triclinic Ga$_2$MgTe$_3$Se (P1, #1) / r2SCAN / K$_0$: 31 GPa
orthorhombic Ga$_5$InNPAs$_4$ (Pmm2, #25) / MACE-MPA-0 (machine-learned potential) / K$_0$: 72 GPa